[optB88-vdW//r2SCAN+rVV10] bare molybdenum(110), reaction HfCl4 → HfCl3* + Cl* at a full inhibitor layer of pyridine (bound by pyridine → C5H4N* + ½ H2; 4.6 per nm²), in-plane cell area 1.54 nm² (remark: not checked against measurements): transition-state energy (relative to the separated reactants) = 0.81 eV, activation barrier (from the adsorbed state) = 1.28 eV, shift of the transition-state energy by the inhibitor (inhibited less uninhibited surface, each at its best site) = 3.57 eV
[LDA] layered hexagonal (held flat) AlN with In on 8.33% of the cation sites, clamped to the wurtzite phase's (0001) plane at 0% biaxial strain, one quasi-random Al44In4N48 cell (remark: not checked against measurements): lattice constant a = 3.121 Å, lattice constant c = 4.474 Å
[r2SCAN+rVV10//PBE0-D3(BJ)] gas-phase reaction Al(CH3CH(CH2)CH3)F2 → AlF2 + CH3CH(CH2)CH3 (remark: not checked against measurements): reaction enthalpy at 298 K = 310.8 kJ/mol
[r2SCAN+rVV10//rev-vdW-DF2] hydrogen abstraction from H2O* by hfac* yielding OH* and Hhfac* on the (211) face of rhodium, Hhfac: hexafluoroacetylacetone (enol), hfac: hexafluoroacetylacetonate (remark: not checked against measurements; the slab's lower magnetic state isn't used): reaction energy (each species adsorbed separately) = -0.32 eV
[PBE0-D3(BJ)//ωB97X-D3(BJ)] gas-phase dissociation Ga(MeCp)Me2 → GaMe2 + MeCp (remark: not checked against measurements): bond dissociation energy at 0 K = 2.83 eV
[ωB97M-V/SMD//B3LYP-D4] oxidative attack of ClO⁻ on the Si–Si bond of the SiH2(SiH3)–SiH3 cluster model of Si in water, 3 additional explicit water molecules, 1 M etchant, stepwise oxidation (remark: this method missed its lab check): gas-phase electronic part of the Gibbs energy barrier at 25 °C = -63.4 kJ/mol, continuum solvation part of the Gibbs energy barrier at 25 °C = 61.9 kJ/mol, zero-point part of the Gibbs energy barrier at 25 °C = 7.1 kJ/mol, thermal enthalpy part of the Gibbs energy barrier at 25 °C = -0.7 kJ/mol, entropic (-TΔS) part of the Gibbs energy barrier at 25 °C = 55.2 kJ/mol
[rev-vdW-DF2//r2SCAN+rVV10] bare ruthenium(0001), reaction Hf(NMe2)4 → Hf(NMe2)3* + NMe2* (Hf(NMe2)4 = tetrakis(dimethylamido)hafnium) at a full inhibitor layer of N,N-dimethylaniline (bound by PhNMe2 → C8H10N* + ½ H2; 1.9 per nm²), in-plane cell area 1.57 nm² (remark: not checked against measurements; the inhibitors move aside, over an unknown barrier): reaction energy (from the separated reactants to the adsorbed products) = 0.45 eV
[ωB97X-D3(BJ)] gaseous IrMe3⁻, doublet, anion of: trimethyliridium: Hirshfeld charge on the Ir atom = -0.06 e, least positive Hirshfeld charge on one methyl ligand = -0.36 e, most positive Hirshfeld charge on one methyl ligand = -0.23 e, Hirshfeld spin population on the Ir atom = 0.82, lowest Hirshfeld spin population on one methyl ligand = 0.01, highest Hirshfeld spin population on one methyl ligand = 0.08
[binary-encounter-Bethe (BEB) theory on Hartree-Fock orbitals with an ωB97M-V threshold] gaseous SeCl(OMe), name: chloro(methoxo)selenium (remark: not checked against measurements): total electron-impact ionization cross section at 70 eV = 11.0 Å², total electron-impact ionization cross section at 100 eV = 10.7 Å², total electron-impact ionization cross section at 200 eV = 8.42 Å², total electron-impact ionization cross section at 500 eV = 4.92 Å², total electron-impact ionization cross section at 1000 eV = 2.97 Å²
[ωB97M-V/SMD//B3LYP-D4] aqueous-phase oxidation of Ge(SiH3)(OH)2-SiH3 (a model cluster for SiGe) with H2O2 at the Ge-Si bond, 3 additional explicit water molecules, 1 M etchant, stepwise oxidation (remark: this method missed its lab check): electronic energy of the product complex relative to the separated reactants = -501.9 kJ/mol
[r2SCAN+rVV10] free-standing single layer of 1T-PtSe2 with one adsorbed hydrogen atom: most stable charge with Fermi level in mid gap = 0.00 e
[PBEsol (partly with r2SCAN force constants) + T-matrix and Boltzmann transport] zinc-blende AlP, substitutional Sb impurity at the P site (Sb_P), electrically neutral, 1x10^20 defects/cc (remark: the same calculation in r2SCAN missed its lab check): lattice thermal conductivity at 300 K (with only the defect's mass change) = 39.6 W/(m K), lattice thermal conductivity at 300 K (with only the defect's force-constant change) = 71.0 W/(m K)
[scalar-relativistic Hartree-Fock] pair of neutral Ne and Cl atoms in vacuum, lowest-lying state found, central collision (b = 0), energy in the centre-of-mass frame (remark: not checked against measurements): distance of closest approach (at 1000 eV) = 0.3675 Å, distance of closest approach (at 3000 eV) = 0.2253 Å
[RPBE on rescaled rev-vdW-DF2 geometries] inward diffusion of H at the Al-terminated γ-TiAl(110) surface, indices of the four-atom cell, 1.5 H atoms/nm², from its most stable site up to 2.15 Å deep to that 2.15 to 4.3 Å deep (remark: not checked against measurements): overall barrier (without zero-point energy) = 0.43 eV
[HSE06-D3//r2SCAN+rVV10] AlMe2Cl adsorbed on bare diamond(100), with symmetric dimers (2×1), coverage 0.99 per nm², reacted: split into AlCH2Cl (on C), CH3 (on C) and H (on C), 1 Al-C and 1 C-H bonds opened (remark: the same calculation in r2SCAN+rVV10 missed its lab check; counts from the monomer, though the vapour can be largely dimers; other products may be lower): reactive adsorption energy from the gas (negative if exothermic) = -7.09 eV
[rev-vdW-DF2] CHNH2/Pt(111): net Bader charge on the adsorbate = 0.09 e, work function change on adsorption (one adsorbate per 1.29 nm²) = -0.85 eV, highest harmonic wavenumber of the adsorbate = 3385 cm-1
[PBEsol ΔSCF on r2SCAN+rVV10 geometries] AlN(10-10) with one NH2 on each surface Al atom and one H on each surface N atom, Al atom (in C2H5Al; bonded to C, and to 3 N of the surface) of the adsorbed product of the step N-H* + N-AlEt2* → (N)2AlEt* + C2H6 (earlier: AlEt3 monomer binds at N-H and loses Et as C2H6), surface coverage 1.08 nm⁻² (remark: its lab check passed, but had no case like this; the product may have lower forms): core-level Al 2p3/2 binding-energy shift (relative to the substrate's own line) = 0.08 eV
[PBEsol on HSE06 geometries] tetragonal HfSiO4 (I4_1/amd, no. 141), substitutional Al impurity at the Si site (Al_Si), charge +1, spin 1, about C2 symmetry, nucleus: Hf with 8 O at 2.05 to 2.29 Å, 2.19 Å from the atom with the most spin, mean of 2 alike (remark: a lower, rearranged state exists; not a gapped ground state in this method): net spin on the atom (in its Voronoi cell) = -0.007 electrons
[r2SCAN+rVV10] hydroxylated α-cristobalite SiO2(101) (single silanols, 4.9 OH/nm²), gain peak (mostly the Mo-N stretch of N bonded to C and Mo) in the infrared difference spectrum (after less before, reacting groups only, field normal to the surface, 20 cm-1 line width) of the step O-H* + Mo(NtBu)2(NMe2)2 → O-Mo(NtBu)2(NMe2)* + HNMe2, 1.6 nm² per periodic cell (remark: such values missed their lab check in r2SCAN+rVV10; the product may have lower forms): harmonic wavenumber = 1118 cm-1
[scalar-relativistic r2SCAN] pair of neutral Cu and Zr atoms in vacuum, energetically lowest electronic state obtained: energy of the next electron configuration found above the lowest (0.7 Å apart) = 0.41 eV, energy of the next electron configuration found above the lowest (0.8 Å apart) = 0.43 eV, energy of the next electron configuration found above the lowest (0.9 Å apart) = 0.41 eV, energy of the next electron configuration found above the lowest (1 Å apart) = 0.24 eV, energy of the next electron configuration found above the lowest (1.1 Å apart) = 0.36 eV, energy of the next electron configuration found above the lowest (1.2 Å apart) = 0.33 eV
[ωB97M-V//PBE0-D3(BJ)] gas-phase reaction WO(OEt)4 → WO(OEt)3 + OEt (remark: not checked against measurements; unsure, as CCSD(T) disagrees): bond dissociation enthalpy at 298 K = 351.7 kJ/mol, Gibbs energy of reaction at 298 K and 1 bar = 289 kJ/mol, Gibbs energy of reaction at 500 K and 1 bar = 244 kJ/mol, Gibbs energy of reaction at 700 K and 1 bar = 200 kJ/mol
[optB88-vdW//r2SCAN+rVV10] dimerized (100) face of Si0.5Ge0.5 (2×1 reconstruction, every dimer atom singly H-terminated), reaction Si-H* + SiH3Me → Si-SiH2Me* + H2 (SiH3Me = methylsilane), in-plane cell area 1.22 nm² (remark: not checked against measurements; one random arrangement of the alloy; other bonds change too): reaction energy (from the separated reactants to the adsorbed products) = -0.35 eV, reaction energy (from the separated reactants to the separated products) = -0.29 eV, desorption energy of the gaseous product = 0.06 eV
[r²SCAN] the fcc Cu(111) / 3 atomic planes of N-terminated rock-salt TiN(111) / fcc Cu(111) junction, listed from the bottom up, matched at 13:9:13 surface cells, strained by up to 1%, each crystal's close-packed rows turned from the last one's by 14° then 14°, the two leads aligned (remark: this method missed its lab check; an idealized interface): work of adhesion (between the TiN and the upper Cu) = 3.61 J/m²
[r2SCAN with a full core hole] a-InGaZnO4 (cooling rate 270 K/ps), O atom (neighbours Ga at 1.85 Å (which has 4 O), Ga at 1.96 Å (4 O), Zn at 2.00 Å (4 O); 2.29 Å from the defect) at an O vacancy (charge +2; the missing O was bonded to 1 In, 1 Ga and 1 Zn; nearest metals In at 1.9 Å, Zn at 2.0 Å, Ga at 2.5 Å, Ga at 3.1 Å and Ga at 3.3 Å) (remark: such values missed their lab check; a learned potential made the glass): shift of the onset of the O K-edge absorption (relative to the same atom without the defect) = 0.04 eV, shift of the centroid of the O K-edge absorption (relative to the same atom without the defect) = -0.05 eV
[transition-state theory on HSE06-D3(BJ)//r2SCAN+rVV10] Si(100) (2×1) reconstructed surface with every dimer atom capped by one H, reaction BCl3 → BCl2* + Cl* (opening one of the surface's Si-Si bonds), 10 Pa gas pressure, 1.18 nm² cell (remark: r2SCAN+rVV10 missed its lab check on sticking probabilities; with estimated vibrations): log10 of the rate constant of the reaction from the adsorbed state in s⁻¹ (250 °C) = -6.2
[PBEsol] polar orthorhombic (Pca21) ZrO2 with Si on 6.25% of the cation sites, (001) film at -1% biaxial strain, one quasi-random Zr30Si2O64 cell, uniform polarization reversal with the polar and spacer layers swapping roles (remark: not checked against measurements): switching barrier = 13.6 meV per formula unit, energy of the reversed state relative to the start, with the dopants left in place = 0.0 meV per formula unit, spontaneous polarization (half the charge switched along c) = 44.5 μC/cm²
[PBEsol ΔSCF on r2SCAN geometries] GaAs, substitutional Hf impurity at the Ga site (Hf_Ga), charge +1, atom: Ga with 4 As at 2.44 to 2.48 Å, 4.1 Å from the defect (remark: such values missed their lab check, which had only other elements; one k-point can split like atoms by about 0.3 eV): core-level Ga 2p binding-energy shift (relative to the perfect crystal) = 0.25 eV
[r2SCAN-D4/SMD//B3LYP-D4] aqueous cleavage of the Si-O bond of SiF-O at a corner of the cage Si4O6, whose other corners bear H (a cluster model of SiO2) by HF2⁻, 3 extra explicit H2O, [etchant] = 1 M, associative alternative to the lowest pathway found (remark: this method missed its lab check): Gibbs energy barrier at 25 °C (largest rise from the reactants or any minimum reached first) = 30.2 kJ/mol
[harmonic transition-state theory on optB88-vdW//rev-vdW-DF2] splitting of chemisorbed (CH3)3CNH2 into adsorbed (CH3)3CNH and a hydrogen adatom on Si-terminated TaSi2(10-12) (remark: the same calculation in rev-vdW-DF2 missed its lab check on barriers): log10 of the forward rate constant in s⁻¹ (200 °C) = 4.7, log10 of the forward rate constant in s⁻¹ (300 °C) = 6.2, log10 of the forward rate constant in s⁻¹ (400 °C) = 7.2, log10 of the backward rate constant in s⁻¹ (300 °C, per site at unit coverages) = -0.4, log10 of the reaction probability per collision from the gas (300 °C) = -1.3
[ωB97M-V/SMD//B3LYP-D4] reaction of H3PO4 with Ga(OH)2(H2O)–NHGa(OH)2(H2O) (model compound for GaN) that cleaves the Ga–N linkage in aqueous solution, 3 additional explicit water molecules, 1 M etchant, pathway in which the metal first binds the incoming group (remark: this method missed its lab check; no saddle was found, so a constrained structure stands in for it; includes the metal's uptake of water; the metal may hold too few waters; forms with a further bridge, which can be much lower, were left out): Gibbs energy of the first transition state relative to the separated reactants (Ga-O forms, 25 °C) = -3.9 kJ/mol
[r2SCAN+rVV10] (0001) facet of wurtzite-type ZnO bearing 5.6 bridging hydroxyl (OH) groups per square nanometer, HfCl4 adsorbed, in-plane cell area 1.08 nm² (remark: not checked against measurements; includes a rearrangement of the surface; the polar slab has an unscreened field): molecular adsorption energy (negative if bound) = -3.83 eV
[rev-vdW-DF2] solid Ga(C17H32N3)(Me)2 (C17H32N3 has SMILES CCN(CC)C(=NC1CCCCC1)[N-]C1CCCCC1), molecular solid in C2/c, primitive cell of 2 formula units, assumed to pack like the corresponding aluminum compound: mean Ga-N bond length = 2.022 Å, mean Ga-C bond length = 1.980 Å, shortest intermolecular H-H contact = 2.16 Å, shortest intermolecular C-C contact = 3.49 Å, shortest intermolecular C-H contact = 2.92 Å